First-principles data

Sn₂YbPb₃S₈(101) (P1) by r²SCAN+rVV10 (remark: perhaps lowered by a distortion) => surface energy per unit area 0.40 J m⁻²
FeSi (P21/c), (012) surface by r²SCAN => surface energy per unit area 2.00 J m⁻²
Sn₂BaAs₂(101) (P4₂mc) by r²SCAN+rVV10 => surface energy per unit area 0.64 J m⁻²
MoSi(211) (P2₁3) by r²SCAN => surface energy per unit area 2.47 J m⁻²
CsCl-type RhFe(210) by r²SCAN => surface energy per unit area 2.38 J m⁻²
Fe₉Ge(110) (C2) by r²SCAN => surface energy per unit area 2.14 J m⁻²
Fe₉Si(130) (I4₁/a) by r²SCAN => surface energy per unit area 2.51 J m⁻²
PdGeO₄(321) (I4₁md) by r²SCAN (remark: may be polar) => surface energy per unit area 1.60 J m⁻²
Nb₄CrSe₈(0001) (P6₃/mmc) by r²SCAN+rVV10 => surface energy per unit area 0.70 J m⁻²
LiRhSn (P63/mmc), (21-30) surface by r²SCAN (remark: perhaps lowered by a distortion) => surface energy per unit area 0.93 J m⁻²
B₄C(401̄) (Cm) by r²SCAN (remark: may be polar) => surface energy per unit area 3.62 J m⁻²
GaZnMn₆Nb₆Si₄(010) (Pmm2) by r²SCAN => surface energy per unit area 2.21 J m⁻²